First-principles data

## La/Nb co-substituted Pca2₁ ZrO$_{2}$ (La on 6.25% of cation sites, Nb on 6.25% of cation sites), epitaxial constraint: polar phase (001), biaxial strain -2%, orientation of lowest energy for this phase, 1 SQS, Zr$_{28}$La$_{2}$Nb$_{2}$O$_{64}$
r²SCAN+rVV10 results
effective number of nearest neighbors of La: 6.8
average bond distance of La to its bonded neighbors: 2.371 Å
effective number of nearest neighbors of Zr: 6.6
average bond distance of Zr to its bonded neighbors: 2.145 Å
effective number of nearest neighbors of Nb: 6.3
average bond distance of Nb to its bonded neighbors: 2.038 Å

## a Si vacancy near the interface of nitrided SiO2 on the polar faces of 4H-SiC, 1.3 Å into the 4H-SiC from interface 2, the C face, (000-1), of 4H-SiC against nitrided SiO2, at a site bonded to 2 C + 2 N
HSE06 hybrid DFT results
remark: one site in one model; one charge is only metastable; includes a wider rearrangement of the stack; this method missed its lab check; includes rebonding
Franck–Condon level for -3 → -2 above the valence band top of 4H-SiC: 2.25 eV
Franck-Condon relaxation energy in charge state -2 after the vertical transition from -3: 1.28 eV
total mass-weighted displacement, -2/-3: 10.7 amu^½ Å

## an N vacancy with added OH near the interface of Si3N4 on the polar faces of GaN, 1.2 Å into the amorphous Si3N4 from interface 1, the Ga face, (0001), of GaN against Si3N4
HSE06 hybrid DFT results
remark: one site in one model; the passivant doesn't stay bonded at the defect
total spin magnetization in charge state 0: 0.00 Bohr magnetons

## otherwise clean α phase of the c(4×4) reconstruction of GaAs(001), reaction H2(g) + Cl* → H* + HCl(g) (exchange with a surface group; the molecule's H atom bonds to the surface group's Cl atom, and the rest of the molecule stays on the surface) at a surface Ga atom, adjacent As capped with H, central dimer of the block, 1.28 nm² supercell
r²SCAN+rVV10 results
zero-point vibrational energy (ZPVE) correction to the barrier height, measured from the adsorbed state: -0.02 eV
ZPE(TS) − ZPE(separated reactants): 0.05 eV
ZPE(adsorbed state before reaction) − ZPE(separated reactants): 0.07 eV
change in the reaction energy on including ZPE, for separated reactants going to separated products: 0.06 eV

## alpha-Al2O3 [R-3c], C on O's site next to Cl on O's site, charge 0, spin 1/2, about C1 symmetry, nucleus: Al with 5 O at 1.89 to 2.06 Å and 1 C at 1.91 Å, 1.91 Å from the atom with the most spin
HSE06 hybrid DFT results
remark: the isotropic part lacks core polarization
isotropic ²⁷Al HFCC: -16.6 MHz
b(²⁷Al) = (A$_{∥}$ − A$_{iso}$)/2: 2.74 MHz

## fluorinated bixbyite Y2O3(111), with 3.1 F per nm², reaction Y(OCH3)2* + F* + Si(CH3)3(OCH3)(g) → Y(OCH3)3* + SiF(CH3)3(g) at a top Y atom (originally bonded to 3 O and 3 F), 1.94 nm² cell
HSE06-D3(BJ)//r²SCAN+rVV10 results
remark: not checked against measurements
reaction energy ΔE for taking up the ligand: -0.02 eV

## gaseous Ta(NEt2)2, name: bis(diethylamido)tantalum
binary-encounter-Bethe (BEB) theory on G0W0 levels//ωB97X-D3(BJ) results
remark: not checked against measurements
maximum total electron-impact ionization cross section: 36.9 Å²
electron energy at the peak of the ionisation cross section: 68 eV

## bare Ge(111), with adatoms and rest atoms (2×2), recoil ejection of Ge from the surface, kick along the outward normal to the Ge atom, which has 4 Ge-Ge bonds to the surface and is outermost, 1.66 nm² cell at 0 K
r²SCAN+rVV10 on r²SCAN geometries results
remark: the same calculation in r2SCAN missed its lab check on differences between elements' cohesive energies
unrelaxed removal energy of neutral Ge (all atoms fixed): 5.07 eV